Calculated properties

| compound | system | functional | remark | shortest N–Mo bond length between adsorbate and surface [angstrom] | r_max(C–N), adsorbate-internal bonds [angstrom] | d(N–N) in the adsorbate [angstrom] |
|---|---|---|---|---|---|---|
| (CH3)2NNH2 on Cl-precovered Mo(110) (8.0 Cl/nm²) | surface cell area 1.12 nm² | rev-vdW-DF2 | the layer rearranges into a higher form than its reference, and a lower one may exist | 2.37 | 1.46 | 1.45 |